Computed values

Q: What does r2SCAN meta-GGA give for BaLa2Mg3 [#123]?
A: The elastic constant (C11) is 36.2 GPa, the elastic constant (C12) is 20.2 GPa, the elastic constant (C13) is 22.2 GPa, the elastic constant (C33) is 37.8 GPa, the elastic constant (C44) is 26.7 GPa and the elastic constant (C66) is 29.3 GPa.

Q: What does r2SCAN meta-GGA give for chalcopyrite CuAlSe2 [#122]?
A: The elastic constant (C11) is 97.8 GPa, the elastic constant (C12) is 56.9 GPa, the elastic constant (C13) is 59.7 GPa, the elastic constant (C33) is 99.8 GPa, the elastic constant (C44) is 43.4 GPa and the elastic constant (C66) is 42.4 GPa.

Q: What does r2SCAN meta-GGA give for Ba2Pt4Ga3Ge [P-4m2]?
A: The elastic constant (C11) is 137 GPa, the elastic constant (C12) is 68.5 GPa, the elastic constant (C13) is 76.5 GPa, the elastic constant (C33) is 122 GPa, the elastic constant (C44) is 34.2 GPa and the elastic constant (C66) is 0.5 GPa.

Q: What does r2SCAN meta-GGA give for Sc2Au [#62]?
A: The elastic constant (C11) is 116 GPa, the elastic constant (C12) is 61.5 GPa, the elastic constant (C13) is 66.9 GPa, the elastic constant (C22) is 147 GPa, the elastic constant (C23) is 73.0 GPa and the elastic constant (C33) is 161 GPa.